At the WC level, tetragonal BiNbTiV (I4/mmm, no. 139) (remark: doubtful: it includes the strain energy of another functional's geometry) shows an energy of mixing from Ti2VBi and Nb2VBi in the P4/mmm structure of -2.933 meV/atom.